Calculated properties

formula  space group  case  theory  density of electronic states g(E) within roughly 0.2 eV on either side of the Fermi level [states/eV per atom]
Pd4Te  P-421c  -  LDA (VWN)  0.421
NbPt$_6$Ni$_2$  -  film with its surfaces parallel to the (100) planes, approximately 11 Å thick, indexed in the ordered unit cell, with Au on the outermost Pt sites  DFT-PBEsol  0.852